Simulation summary

Formula & Case & Functional & Remark & ΔG‡ at 25 °C (maximum rise in G from the reactants or any prior minimum) [kJ/mol] & log10 of the pseudo-first-order Eyring rate constant per bond in s⁻¹ at 25 °C and 1 mol/L etchant \\
\hline
oxidative attack of aqueous HO$_2$⁻ on the Ge–Si bond of the Ge(SiH$_3$)(OH)$_2$–SiH$_3$ cluster model of SiGe & 1 M etchant solution, multistep oxidation mechanism, no additional H₂O modeled explicitly & r²SCAN-D4/SMD//B3LYP-D4 & this method missed its lab check; with so few waters the separated reactants lie too high, so the etchant seems too reactive; ωB97M-V's barriers for Ge and SiGe are far above those from measured etch rates & 19.2 & 9.4 \\